Calculated properties

Task: estimate the WC result for BaLaCu2Sn2 [P-3m1, No. 164].
Answer: D(E) averaged from about 0.2 eV below to about 0.2 eV above EF 0.452 states/eV per atom

Q: What does PET-OMAD-S+D3(BJ) (machine-learned potential) give for copper(III) fluoride (CuF3) [R-3c, No. 167] (biaxially strained by +2.4% in the (10-10) plane)?
A: The V/N is 11.9 A^3/atom.

Q: What does DFT-PBEsol give for SrCaZn2Te2O10 [C2, No. 5] (remark: doubtful: the cell and its end members may not have kept one structure)?
A: The energy relative to the composition-weighted average of CaZnTeO5 and SrZnTeO5 in their C2/c forms is -0.403 meV per atom.

Task: estimate the DFT-HSE06 result for CsRbS [P63/mmc, No. 194].
Answer: calculated E_gap 3.49 eV

Q: What does DFT-r2SCAN give for Cs2PdH4 [P42/mnm, No. 136]?
A: The calculated E_gap is 3.21 eV.

Task: estimate the optPBE-vdW result for HfZrSe2Te2 [Cm, No. 8] (biaxially strained by +1.5% in the (100) plane).
Answer: V/N 29.9 A^3/atom

Task: estimate the WC result for VFeSb [P63/mmc] (+1.5% uniaxial strain along [1-100]) (remark: doubtful).
Answer: magnetization M 0.00 μB/atom

Task: estimate the DFT (LDA) result for MgHgCd2Te4 [Cm, No. 8].
Answer: conduction-band effective mass 0.06 m_0

Q: What does DFT-PBEsol give for NaSbTi2O6 [C2/m] (remark: without LO-TO splitting)?
A: The highest-frequency Γ mode without LO–TO splitting is 808 1/cm.

Q: What does DFT-r2SCAN give for BaCoCuP2 [I-4m2, No. 119]?
A: The D(E) averaged from about 0.2 eV below to about 0.2 eV above EF is 0.734 states/eV per atom.

Task: estimate the DFT-PBEsol result for YTeI [P4/nmm, No. 129].
Answer: C13 32.86 GPa, C33 111.4 GPa, C44 0.45 GPa and Poisson's ratio (Hill) 0.424

Task: estimate the PET-OMat-S (machine-learned potential) result for Na2InBiIBr5 [P1, No. 1].
Answer: heat of formation -1.15 eV atom⁻¹